The reaction SiH4(g) → SiH3* + H* (dissociative adsorption) at the two atoms of one dimer (bare Ge and bare Ge) on Si(001)-(2×1):H surface, apart from the reacting sites (2.36 nm² slab cell) was studied in RPBE//r2SCAN+rVV10 (remark: not checked against measurements), where its adsorption energy before reaction (negative if bound) equals 0.07 eV and its reaction energy (from the separated reactants to the product) equals -1.14 eV.